Task: estimate the HSE06 on r²SCAN geometries result for a Ga atom (neighbours O at 1.83, 1.84, 1.90 and 1.91 Å; nearest metal Zn at 2.97 Å; 2.79 Å from the defect) at interstitial H (charge 0; as H on metal; nearest metals Zn at 1.8 Å, Ga at 1.9 Å, Ga at 2.8 Å, Ga at 2.8 Å and Zn at 3.1 Å) in amorphous In-Ga-Zn oxide (In:Ga:Zn = 1:3:2) (remark: a learned potential made the glass; this method's Ga and In couplings were 30 to 70% too small in two measured radicals; the isotropic part lacks core polarization; this form is never the stable one in HSE06).
Answer: Fermi contact term of the ⁶⁹Ga nucleus -41.2 MHz, principal value of A(⁶⁹Ga) with the smallest magnitude -40.0 MHz, ⁶⁹Ga HFC tensor principal value of intermediate magnitude -40.9 MHz and principal ⁶⁹Ga HFCC (largest in magnitude) -42.7 MHz

Task: estimate the collision-limit rate theory on CCSD(T)//ωB97X-D3(BJ) result for the vapor-phase ligand metathesis of ScBr3 with AlI3 giving ScBr2I and AlBrI2 (remark: not checked against measurements; no saddle was found, and the real rate may be far lower; the pair may be trapped as a complex).
Answer: log10 of the upper-bound bimolecular rate constant in cm³/(molecule·s) at 100 °C (high-pressure limit) -9.9, log10 of the upper-bound bimolecular rate constant in cm³/(molecule·s) at 200 °C (high-pressure limit) -9.8, log10 of the upper-bound bimolecular rate constant in cm³/(molecule·s) at 300 °C (high-pressure limit) -9.8 and log10 of the upper-bound bimolecular rate constant in cm³/(molecule·s) at 400 °C (high-pressure limit) -9.7

Task: estimate the scalar-relativistic r²SCAN result for the Kr–Pt pair (neutral atoms, isolated) (energetically most favorable electronic state identified).
Answer: HOMO eigenvalue at an interatomic distance of 0.35 Å -3.36 eV, HOMO eigenvalue at an interatomic distance of 0.4 Å -4.19 eV, HOMO eigenvalue at an interatomic distance of 0.45 Å -3.81 eV, HOMO eigenvalue at an interatomic distance of 0.5 Å -3.73 eV, HOMO eigenvalue at an interatomic distance of 0.6 Å -3.22 eV and HOMO eigenvalue at an interatomic distance of 0.7 Å -3.26 eV

Task: estimate the r2SCAN result for (111) cleavage with Zn replacing Al atoms at the fracture plane in Al (space group Fm-3m) (3.63 Zn atoms/nm² (1 per 4 primitive surface cells), charge-neutral supercell, cleaved between atomic layers 2.30 Å apart, Zn on the relaxed cleavage surface).
Answer: vacuum work function (of the face with Zn) 4.09 eV

Task: estimate the r²SCAN on r²SCAN+rVV10 geometries result for a surface Si atom (bonded to 3 O, and to N of the adsorbate; 1.3 Å below the adsorbate-free surface's top heavy atom; one of 3 alike) beside reacted Hf(NEtMe)4 (split into C6H16HfN2 (on O and Si) and 2 × C3H8N (on Si)) on dried a-SiO2 with strained, exposed Si atoms and 1.4 free OH groups per nm² (adsorbate coverage of 0.69 per nm²) (remark: one small patch, and a learned potential made the glass; the surface is metastable, as it has a lower form; other products may be lower).
Answer: atoms-in-molecules (AIM) charge on Si in the ground state 3.19 e, q_Bader(Si) with the core hole (hole charge included) 3.37 e and range of initial-state Si 2p3/2 core-level shifts among like atoms (max − min) 0.32 eV

Task: estimate the HSE06 result for H interstitial in 1:1:2 (In:Ga:Zn) amorphous In-Ga-Zn oxide (n = 32 electron-trap sites, EF = E_CBM) (remark: a learned potential made the glass).
Answer: share of sites most stable in charge state +1 100 %

Task: estimate the transition-state theory on r²SCAN+rVV10 result for the reaction O-H* + MoCp2H2 → O-MoH2(C5H5)* + CpH (MoCp2H2 = bis(cyclopentadienyl)dihydridomolybdenum) at a full inhibitor layer of (dimethylamino)trimethylsilane (bound by SiMe3(NMe2) + H* → SiC3H9* + C2H7N; 2.7 per nm²) on a-Al2O3 (7.2 OH/nm²) (supercell area 1.11 nm², p_gas = 10 Pa) (remark: not checked against measurements; from a constrained structure, not a true saddle; one patch of a glass that a learned potential made; the slab has a lower form; with estimated vibrations).
Answer: log10 of the pre-exponential factor for the reaction from the adsorbed state in s⁻¹ at 250 °C 12.3 and log k (base 10, k in s⁻¹) for the surface reaction from the adsorbed state at 250 °C -30.4

Q: What does ωB97M-V//ωB97X-D3(BJ) give for the fragmentation pathway [SiFBr]⁺ → SiF + [Br]⁺ (gas phase) (remark: not checked against measurements)?
A: The ΔE_diss(0 K) is 5.76 eV.

Q: What does optB88-vdW//rev-vdW-DF2 give for δ-Ni2Si(100) (axes b < a < c), Ni-terminated, with an atomic P adlayer (1.05 nm² surface supercell) (remark: not checked against measurements; the surface itself rearranges)?
A: The E_f per adsorbate at 11.5 nm⁻² (average, referenced to PH3(g) and H2(g)) is -0.68 eV.

Task: estimate the HSE06 on r²SCAN geometries result for a Ga atom (bonded to 4 O; to 5 O without the defect; 2.37 Å from the defect) at an O vacancy holding one H (charge +1; as H on metal; the missing O was bonded to 3 In and 1 Ga; nearest metals In at 2.2 Å, In at 2.2 Å, In at 2.3 Å, Ga at 2.4 Å and In at 3.1 Å) in amorphous oxide with a metal composition of In:Ga:Zn = 4:1:1 (remark: such values missed their lab check; a learned potential made the glass).
Answer: ⁷¹Ga quadrupole coupling C_Q (eQV_zz/h) 12.7 MHz

Task: estimate the B3LYP-D4/C-PCM result for the aqueous cleavage of the P-O bond of PO(OH)2-OSi(OH)3 (a cluster model of phosphosilicate glass) by HF2⁻ (3 further explicit waters, etchant at 1 mol/L, associative path) (remark: this method missed its lab check).
Answer: G(top) − G(bottom) at 25 °C for the two points that set the ωB97M-V barrier 120.3 kJ/mol

Task: estimate the LDA on r²SCAN+rVV10 geometries result for a ferroelectric o-phase (Pca21) Hf0.5Zr0.5O2 (111) layer between two grounded Ru (0001) contacts (6 cation layers, ordered alloy, hcp Ru strained to match the film, abrupt interfaces, single domain, P referenced to cubic fluorite, 1/2 extra F per outermost cation at the top interface, P pointing toward that interface) (remark: not checked against measurements; includes any change in the interface's reconstruction).
Answer: energy change from the stoichiometric interface (relative to F2 at 0 K, uncorrected) -3.91 eV per F added

Q: What does r2SCAN give for an O atom (bonded to 2 Ga and 1 Zn at 1.87 to 2.03 Å) in InGaZnO4 (amorphous, low density, 5.53 g/cm³) (non-defective cell, melt-quench realization 3) (remark: such values missed their lab check; a learned potential made the glass)?
A: The C_Q(¹⁷O) is 4.38 MHz and the EFG tensor asymmetry is 0.24.

Q: What does PBEsol (partly with r²SCAN force constants) + T-matrix and Boltzmann transport give for Ir on Si's site in 3C-SiC (space group F-43m) (charge +1, no free-carrier scattering, 1e20 defects/cm³) (remark: the same calculation in r2SCAN missed its lab check on dopants that give free carriers; the defect's scattering is probably a little low; from a small supercell, whose images affect the defect strongly)?
A: The phonon thermal conductivity at 300 K with defect-induced force-constant changes but no mass difference is 341 W/mK.

Task: estimate the LDA result for wurtzite Al0.75Sc0.25N containing 8.33 at.% boron relative to total cations ((0001) thin film under +2% biaxial strain, one quasirandom Al32Sc12B4N48 supercell) (remark: not checked against measurements).
Answer: a-axis lattice parameter 3.250 angstrom and c lattice parameter 4.781 angstrom

Task: estimate the PBE0-D3(BJ)//ωB97X-D3(BJ) result for electron-impact ion-pair formation from gas-phase ZnH(NiPr2) yielding ZnH⁻ and rearranged NiPr2⁺ (remark: not checked against measurements).
Answer: 0 K thermochemical limit for the reaction 7.33 eV

Q: What does PBEsol give for Cl substituting for Al at the metastable form of the coincidence interface of Al3Sc(111) with N-terminated wurtzite AlN(000-1) (1.16 nm² of interface per solute atom, surface cell ratio 4:13, relative rotation 13.9°, residual AlN strain 3.2% / 3.2%) (remark: not checked against measurements; an idealized interface, with no sites tried inside the AlN; the clean interface may be only metastable; the solute relaxes over 1 Å off that site)?
A: The energy change on moving the solute from a substitutional site in bulk Al3Sc to the most stable segregation site is -2.00 eV.

Task: estimate the r2SCAN result for Nb2SnC MAX phase (space group P6_3/mmc) (remark: not checked against measurements).
Answer: Fermi surface area (both spin channels included) 26.5 Å⁻², ⟨vF⟩ 7.18 ×10⁵ m/s and g(EF), electronic density of states per atom at the Fermi level 0.401 states/(eV atom)

Q: What does CCSD(T)//PBE0-D3(BJ) give for the gas-phase reaction Ru(C6H6)(chd) → Ru(C6H6) + chd (chd: 1,3-cyclohexadiene) (remark: not checked against measurements)?
A: The bond dissociation enthalpy at 298 K is 373.7 kJ/mol.

Q: What does PBE0-D3(BJ) give for the gas-phase reaction CoBr3 → CoBr2 + Br?
A: The bond dissociation enthalpy at 298 K is 138.7 kJ/mol and the reaction entropy at 298 K and 1 bar is 113 J/(mol K).

Task: estimate the r²SCAN+rVV10 result for m-HfO2 (space group P21/c) with uncompensated oxygen vacancies at 1.56% of oxygen sites (sharing the in-plane lattice of the polar phase's (001) film at 0% biaxial strain, in the orientation where its own energy is lowest, Hf32O63 computational cell) (remark: not checked against measurements).
Answer: min(apc, bpc, cpc) 5.017 angstrom, intermediate pseudocubic lattice parameter 5.230 angstrom and longest pseudocubic lattice constant 5.233 angstrom

Q: What does PBEsol give for the band of the rock of NH2 bonded to Ga (mixed with the wag of NH2 bonded to Ga; the 2nd highest in wavenumber of 3 such; 4 modes per cell) on GaN(0001), with NH2 on three in four of the top Ga atoms and NH3 on the rest (1.0 nm² cell) (remark: the slab has an unscreened polarization field)?
A: The harmonic vibrational frequency (intensity-weighted average) is 820 cm^-1.

Task: estimate the HSE06 ΔSCF on r²SCAN geometries result for an In atom (neighbours O at 2.13, 2.17, 2.17, 2.17, 2.22 and 2.27 Å; nearest metal Zn at 2.91 Å) in amorphous In-Ga-Zn oxide (In:Ga:Zn = 3:1:2) (defect-free, quenched sample 2) (remark: not checked against measurements; a learned potential made the glass).
Answer: In 3d XPS binding energy shift vs. the mean over In atoms in the defect-free film -0.24 eV

Task: estimate the r2SCAN result for TaNiP2 (space group Pnma) (axes b < a < c).
Answer: a-axis length 5.400 angstrom, b 3.327 angstrom and unit-cell parameter c 12.145 angstrom

Q: What does B2GP-PLYP-D3(BJ)//ωB97X-D3(BJ) give for dissociative electron capture by Ga(NCO) in the gas phase to form Ga⁻ and NCO (remark: not checked against measurements; an atom's spin-orbit lowering may be too small)?
A: The 0 K thermochemical limit for the reaction is 4.60 eV.

Task: estimate the HSE06 + transition-state theory with a kT/h prefactor result for a regular Si-O bond near the interface of SiO2 on the polar faces of 4H-SiC (1.7 Å into the amorphous SiO2 from interface 1, the Si face, (0001), of 4H-SiC against SiO2, total charge 0, reaction: Si-O + H2 → Si-H + H-O) (remark: one path at one site in one model; not checked against measurements).
Answer: log10(k_forward [s⁻¹]), ZPE included, at 125 °C -25.0, log10(k_forward [s⁻¹]), ZPE included, at 400 °C -9.3, log10 kr (s⁻¹, ZPE-corrected, T = 125 °C) -0.9 and log10 kr (s⁻¹, ZPE-corrected, T = 400 °C) 5.0

Q: What does optB88-vdW//rev-vdW-DF2 give for the reaction Ta(CH3O)3(NH2)* → Ta(CH3O)3* + NH2* on N-terminated ε-TaN(10-11) (remark: the same calculation in rev-vdW-DF2 missed its lab check)?
A: The forward barrier Ea,fwd, referenced to the adsorbed reactant is 0.85 eV.

Q: What does HSE06 on r²SCAN+rVV10 geometries give for polar orthorhombic (Pca21) HfO2 with Ca on 6.25% of the cation sites and compensating vacancies on 3.12% of the O sites ((111) film at +2% biaxial strain, one quasi-random Hf30Ca2O62 cell) (remark: not checked against measurements)?
A: The computed energy band gap (counting any defect levels) is 5.21 eV.

Task: estimate the r2SCAN result for Cu substituting for Al at the Σ5 (210)[001] symmetric tilt grain boundary in L12 Al3Sc (0.89 solute atoms per nm²).
Answer: smallest distance between an copper atom and any aluminum atom 2.44 angstrom, smallest distance between an copper atom and any scandium atom 3.07 angstrom and solute-induced expansion normal to the boundary (relative to the clean boundary) -0.07 angstrom

Task: estimate the r2SCAN result for a Zn atom (bonded to 5 O; 3.54 Å from the defect) at interstitial H (charge +1; as a hydroxyl; nearest metals In at 2.6 Å, In at 2.7 Å, Zn at 2.9 Å, In at 3.2 Å and In at 3.3 Å) in amorphous oxide with a metal composition of In:Ga:Zn = 4:2:3 (remark: such values missed their lab check; a learned potential made the glass).
Answer: ⁶⁷Zn quadrupole coupling C_Q (eQV_zz/h) 22.0 MHz and EFG tensor asymmetry 0.15

Q: What does transition-state theory on r²SCAN+rVV10 give for the reaction Ti(NMe2)4 → C8H23N4Ti* + H* (by C-H scission; Ti(NMe2)4 = tetrakis(dimethylamido)titanium) on clean molybdenum (110) surface (supercell area 1.12 nm², p_gas = 10 Pa) (remark: this method missed its lab check on sticking probabilities)?
A: The log10 of net reaction events per site per second at 150 °C, disregarding competing reactions is 4.2, the log10 of net reaction events per site per second at 250 °C, disregarding competing reactions is 4.2, the log10 of net reaction events per site per second at 350 °C, disregarding competing reactions is 4.1 and the log10 of net reaction events per site per second at 450 °C, disregarding competing reactions is 4.1.

Task: estimate the ωB97M-V//ωB97X-D3(BJ) result for gaseous Me-amd (name: the neutral radical of the N,N'-dimethylacetamidinato ligand).
Answer: adiabatic electron affinity (EA_a) 1.68 eV